amorphous HfO2 with 6.7 OH per square nanometre, following O-H* + WF6 → O-WF5* + HF, reaction WF5* + H2 → WHF4* + HF, A = 1.19 nm² per cell by rev-vdW-DF2//r2SCAN+rVV10 (remark: not checked against measurements; one patch of a glass that a learned potential made; the precursor's own reaction is doubtful) => Ea from the adsorbed state 1.63 eV, TS energy relative to separated reactants 1.53 eV, ΔEr for forming the adsorbed products from the non-interacting reactants 0.55 eV, net reaction energy with reactants and products at infinite separation 0.89 eV, by-product desorption energy 0.34 eV
clean TiN(100), reaction [CHO2]* + Mo(CO)6 → [CHO2]Mo(CO)5* + CO at a full inhibitor layer of HCOOH (bound by HCOOH → CHO2* + ½ H2; 5.6 per nm²), less one molecule per cell,, A = 1.78 nm² per cell by rev-vdW-DF2//r2SCAN+rVV10 (remark: not checked against measurements; from a constrained structure, not a true saddle; its electronic state is in doubt) => Ea from the adsorbed state 1.65 eV